1. SrIn₂AsP (space group Pnma): G0W0@r2SCAN, with spin-orbit coupling where it matters, at 300 K valence-band density of states mass from G₀W₀ 0.27 m0
2. BeZnSn₂As₄ (space group I-4): r2SCAN ρ 5.35 g/cm3, energy relative to the most stable decomposition products 5 meV atom⁻¹, cohesive energy of the solid 3.16 eV atom⁻¹
3. Sr₂LaO₃ (space group Immm): r2SCAN+rVV10, for the best-conducting or the mean polarisation lowest plasmon energy (best-conducting or mean polarization) 2.06 eV
4. Sm₂Zr₃O₉ (space group C2): HSE06 (remark: 4f levels left out) calculated min. direct gap 5.61 eV, calculated band-gap energy (incl. SOC) 5.48 eV